| Compound | Space group | Method | G0W0 ionization potential of the most stable surface [eV] | Electron affinity from one-shot GW [eV] |
|---|---|---|---|---|
| Ca₄SrO₅(101) | C2/m | band alignment in G0W0 (on r2SCAN's bands) | 5.65 | -0.62 |